Calculated properties

Compound & Space group & Case & Functional & Result \\
\hline
Sr2Au3Ga & Pmm2 & neutral Au vacancy (next to 1 Au and 2 Ga), 24-atom cell, from the pure elements & r2SCAN & defect formation energy 1.47 eV \\
(100) CaIrNiP$_{2}$ surface & I-4m2 & thickness t = 7.9 Å & r2SCAN+rVV10 & work function 4.00 eV \\
(10-10) TaNiSi surface & P-62m & thickness t = 5.3 Å & r2SCAN & mean distance to the nearest neighbour 2.407 Å; distance between the film's outermost nuclei 4.080 Å; shortest distance between two atoms 2.325 Å \\
Nb$_{2}$RuTe$_{4}$ & C2/m & - & SevenNet-l3i5 (machine-learned potential) & shear modulus (Hill average) 29.70 GPa; Young's modulus (Hill average) 79.25 GPa; Poisson's ratio (Hill average) 0.334; longitudinal speed of sound in a polycrystal 3.848 km/s; transverse speed of sound in a polycrystal 1.921 km/s; elastic Debye temperature 224.0 K \\